First-principles data

* α-quartz SiO2(0001) with a surface concentration of geminal silanols of 9.7 × 10¹⁴ cm⁻², ordered monolayer of the aminosilane C12H29NSi (O-H* + R-SiMe2(NMe2) → O-SiMe2R* + HNMe2, R = octyl), 1.95 molecules per nm², 2 per cell: rev-vdW-DF2 (remark: this kind of calculation missed its lab check) d_SAM (top uncoated-surface atom to top adsorbate atom, excl. H) 6.5 Å
* pristine (111) facet of Cu, ordered monolayer of the amine C18H39N (R-NH2 → RNH2*, R = octadecyl), 4.55 molecules per nm², 1 per cell: rev-vdW-DF2 (remark: this kind of calculation missed its lab check) d_SAM (top uncoated-surface atom to top adsorbate atom, excl. H) 20.6 Å
* clean (-111) surface of monoclinic HfO2, ordered monolayer of the phosphonic acid C11H25O4P (R-PO(OH)2 → RPO3H* + H*, R = 11-hydroxyundecyl, H* on a surface anion), 2.29 molecules per nm², 1 per cell: rev-vdW-DF2 (remark: this kind of calculation missed its lab check; protons moved, so the layer isn't quite the equation's product) d_SAM (top uncoated-surface atom to top adsorbate atom, excl. H) 8.2 Å
* pristine (110) facet of Mo, ordered monolayer of the carboxylic acid C9H18O2 (R-COOH → RCOO* + ½ H2, R = octyl), 3.58 molecules per nm², 1 per cell: rev-vdW-DF2 (remark: this kind of calculation missed its lab check; a carboxylate has bent over, and binds through its carbon too) d_SAM (top uncoated-surface atom to top adsorbate atom, excl. H) 8.4 Å
* pristine (0001) face of the α polymorph of Al2O3, ordered monolayer of the thiol C8H18S (R-SH → RS* + H*, R = octyl, H* on a surface anion), 2.56 molecules per nm², 1 per cell: rev-vdW-DF2 (remark: this kind of calculation missed its lab check) d_SAM (top uncoated-surface atom to top adsorbate atom, excl. H) 6.6 Å
* pristine (0001) facet of Ru, ordered monolayer of the carboxylic acid C7H6O2 (R-COOH → RCOO* + ½ H2, R = phenyl), 4.54 molecules per nm², 2 per cell: rev-vdW-DF2 (remark: this kind of calculation missed its lab check) d_SAM (top uncoated-surface atom to top adsorbate atom, excl. H) 6.9 Å
* clean (001) surface of monoclinic WO3, ordered monolayer of the carboxylic acid C5H10O2 (R-COOH → RCOO* + H*, R = butyl, H* on a surface anion), 3.69 molecules per nm², 2 per cell: rev-vdW-DF2 (remark: this kind of calculation missed its lab check; protons moved, so the layer isn't quite the equation's product) d_SAM (top uncoated-surface atom to top adsorbate atom, excl. H) 4.4 Å
* bare W(110), ordered monolayer of the phosphonic acid C8H19O3P (R-PO(OH)2 → RPO3H* + ½ H2, R = octyl), 4.72 molecules per nm², 1 per cell: rev-vdW-DF2 (remark: this kind of calculation missed its lab check) d_SAM (top uncoated-surface atom to top adsorbate atom, excl. H) 11.6 Å
* bare Cu2O(111), ordered monolayer of the carboxylic acid C7H5F9O2 (R-COOH → RCOO* + H*, R = 1H,1H,2H,2H-perfluorohexyl, H* on a surface anion), 3.23 molecules per nm², 1 per cell: rev-vdW-DF2 (remark: this kind of calculation missed its lab check; a non-stoichiometric surface may be more stable; protons moved, so the layer isn't quite the equation's product; includes a rearrangement of the surface) d_SAM (top uncoated-surface atom to top adsorbate atom, excl. H) 9.2 Å